DFT-r2SCAN run on WRe (space group Fd-3m) finished: shear modulus = 154 GPa, Young's modulus = 400 GPa
r²SCAN+rVV10 run on CuSe2 (space group No. 1) finished: shear modulus = 19 GPa, Young's modulus = 50 GPa
DFT-r2SCAN run on La2Nb6W3Te3O36 (space group No. 164) finished: shear modulus = 91.8 GPa, Young's modulus = 208 GPa
DFT-r2SCAN run on CoAlB3O7(OH) (space group No. 42) finished: shear modulus = 176 GPa, Young's modulus = 429 GPa